The (11-20) surface of rhombohedral barium zirconate (R-3c) (5.9 Å thick film) was studied in DFT (PBEsol), where its surface energy per unit area equals 1.0 J/m^2.
Within r2SCAN meta-GGA, the (11-20) surface of trigonal NiRu3Mo2 (P3m1) (6.8 Å thick film) is found to have a surface energy per unit area of 2.8 J/m^2.
Within MACE-MPA-0 (machine-learned potential), the (010) surface of orthorhombic Ni4Pt3 (Immm) (7.1 Å thick film) is found to have a surface energy per unit area of 2.1 J/m^2.
Within DFT (PBEsol), the (10-10) surface of hexagonal Al5Si (P-62m) (12.7 Å thick film) is found to have a surface energy per unit area of 1.1 J/m^2.
Within HSE06 hybrid DFT, the (110) surface of cubic ZnCoY2 (Fm-3m) (12.0 Å thick film) (remark: doubtful: it includes the strain energy of another functional's geometry) is found to have a surface energy per unit area of 1.2 J/m^2.
Within PET-OMat-S (machine-learned potential), the (110) surface of tetragonal Al5CoRu4 (P4/mmm) (4.2 Å thick film) is found to have a surface energy per unit area of 2.2 J/m^2.
Within r2SCAN meta-GGA, the (100) surface of K2NiF4-type barium orthostannate (6.2 Å thick film) is found to have a surface energy per unit area of 1.0 J/m^2.
Within MACE-MPA-0 (machine-learned potential), the (010) surface of monoclinic Zn2Ca3Si4 (C2/m) (6.1 Å thick film) (remark: doubtful: the cell's symmetry or starting geometry may have kept it from a lower structure) is found to have a surface energy per unit area of 1.0 J/m^2.
The (001) surface of orthorhombic InAg3 (Pmmn) (15.3 Å thick film) was studied in r2SCAN meta-GGA, where its surface energy per unit area equals 0.7 J/m^2.
The (010) surface of ScZr7 (Immm) (9.8 Å film) was studied in HISS (remark: doubtful: it includes the strain energy of another functional's geometry), where its surface energy per unit area equals 2.0 J/m^2.
The (001) surface of monoclinic In2Cu3Pd4 (C2/m) (15.9 Å thick film) was studied in DFT (PBEsol), where its surface energy per unit area equals 1.6 J/m^2.
The (100) surface of monoclinic Nb2SnBaO8 (C2/m) (4.5 Å thick film) was studied in HSE06 hybrid DFT, where its surface energy per unit area equals 1.5 J/m^2.
Within rVV10, the (110) surface of half-Heusler NiTiGe (F-43m) (11.9 Å thick film) (remark: doubtful: it includes the strain energy of another functional's geometry) is found to have a surface energy per unit area of 2.3 J/m^2.
Within HSE06 hybrid DFT, the (101) surface of tetragonal Bi2Mn2Ba (I4/mmm) (8.6 Å thick film) (remark: not the ground state; doubtful: it includes the strain energy of another functional's geometry) is found to have a surface energy per unit area of 0.6 J/m^2.
Within HSE06 hybrid DFT, the (100) surface of tetragonal HfCoFeSi2 (I-4m2) (3.8 Å thick film) (remark: doubtful: it includes the strain energy of another functional's geometry) is found to have a surface energy per unit area of 1.8 J/m^2.
Within DFT (PBEsol), the (100) surface of tetragonal BiCaO2I (I4mm) (4.0 Å thick film) is found to have a surface energy per unit area of 0.5 J/m^2.
Within r2SCAN meta-GGA, the (110) surface of Sc5MnCu4 (P4/mmm) (9.0 Å film) (remark: doubtful) is found to have a surface energy per unit area of 1.3 J/m^2.
Within MACE-MPA-0 (machine-learned potential), the (010) surface of orthorhombic Ga4Sc2La (Immm) (8.3 Å thick film) is found to have a surface energy per unit area of 1.2 J/m^2.
The (10-10) surface of rhombohedral La2AsBi (R-3m) (7.7 Å thick film) was studied in DFT (PBEsol), where its surface energy per unit area equals 1.1 J/m^2.
Within DFT (PBEsol), the (100) surface of tetragonal HgPdCs2Cl6 (I4/mmm) (14.8 Å thick film) is found to have a surface energy per unit area of 0.2 J/m^2.
The (110) surface of tetragonal AlGa2Ni3 (P4/mmm) (6.1 Å thick film) was studied in MACE-MPA-0 (machine-learned potential), where its surface energy per unit area equals 1.1 J/m^2.
The (110) surface of cubic Cs2SiH6 (Fm-3m) (5.9 Å thick film) was studied in HSE06 hybrid DFT, where its surface energy per unit area equals 0.2 J/m^2.
Within DFT (PBEsol), the (11-20) surface of trigonal Zn2MgO3 (P-3m1) (7.5 Å thick film) is found to have a surface energy per unit area of 1.8 J/m^2.
The (001) surface of monoclinic W4Ta2Ti (C2/m) (21.3 Å thick film) was studied in DFT (PBEsol), where its surface energy per unit area equals 3.7 J/m^2.